Computed values

We ran DFT-r2SCAN on a (100) slab of ScYN<sub>2</sub> [P4/nmm, tetragonal] (8.4 Å thick film) and found that its average nearest-neighbor distance is 2.196 Å, its extent of the slab's atomic coordinates along the surface normal is 6.638 Å and its shortest interatomic contact is 2.061 Å.

When TiSiGe [P2/c, monoclinic] is calculated with DFT-PBEsol, the N(E) within ~0.4 eV of E<sub>F</sub> is 0.356 states/eV per atom.

When a neutral nitrogen monovacancy (V<sub>N</sub>) (site 5 of 7) in ZrHf<sub>7</sub>CN<sub>7</sub> [P1, triclinic] (32-atom supercell, elemental reference states) is calculated with DFT-PBE (remark: doubtful: it includes the strain energy of another functional's geometry), the energy of formation is 3.55 eV.

When a (110) slab of Ru<sub>2</sub>NbTi [P4/mmm, tetragonal] (8.6 Å thick film) is calculated with DFT-PBEsol, the work function φ is 4.54 eV.

We ran GLLB-SC on an ultrathin sheet of ZrHf<sub>3</sub>SeS<sub>7</sub> and found that its calculated E<sub>gap</sub> is 2.15 eV.

When antimony substituting for tin (Sb<sub>Sn</sub>) in GeSi<sub>2</sub>C<sub>2</sub>Sn [I-4m2, tetragonal] (site fraction 1/5) is calculated with AM05, the N(E) within ~0.4 eV of E<sub>F</sub> is 0.135 states/eV per atom.

We ran HSE06@PBE on GeSi2N4 [I-42d] and found that its calculated E<sub>gap</sub> is 4.58 eV.

When oxygen substituting for carbon (O<sub>C</sub>) in Hf<sub>5</sub>C<sub>2</sub>N<sub>3</sub> [C2/m, monoclinic] (site fraction 1/6) is calculated with DFT-PBE, the N(E) within ~0.4 eV of E<sub>F</sub> is 0.244 states/eV per atom.

We ran DFT-PBE on YSc2N3 [Cmcm] and found that its ΔE<sub>f</sub> is -1.77 eV per atom.

When a (100) slab of Te<sub>8</sub>S [C2, monoclinic] (14.7 Å thick film) is calculated with DFT-PBEsol, the average nearest-neighbor distance is 2.729 Å, the extent of the slab's atomic coordinates along the surface normal is 13.08 Å and the shortest interatomic contact is 2.415 Å.

We ran MACE-MPA-0 (machine-learned potential) on the (110) surface of FeCo2Pt3 [P4/mmm] (3.8 Å film) and found that its surface energy per unit area is 2.02 J m⁻².

We ran rSCAN on a (001) slab of LiF (lithium fluoride) (4.0 Å thick film) and found that its CBM depth below vacuum is 0.51 eV. When LiF (Fm-3m) is measured, the electron affinity is 1 eV (nanostructure, 15 nm nanocrystalline film on Si(001), not epitaxial, (e).